Calculated properties

| Crystal | Symmetry | Theory | Result |
|---|---|---|---|
| CsYFeS3 | P2_1/m | r2SCAN+rVV10 | shortest Fe–S bond length 2.29 Å; shortest Y–S bond length 2.69 Å; shortest Cs–S bond length 3.46 Å |
| La8RhAg2 | C2/m | DFT (r2SCAN) | spectral width of the hyperbolic regime 0.00 eV; average interband contribution to Im(ε) in the 800–2500 nm range 53 |